Computed values

V_O with added S near the a-Al₂O₃/a-InGaZnO₄ interface, 6.4 Å into the amorphous InGaZnO4 from interface 1 by HISS (remark: one site in one model; its depth differs with its charge; not checked against measurements) => binding energy with respect to atomic S (positive = exothermic binding), q = +1 → +1 2.09 eV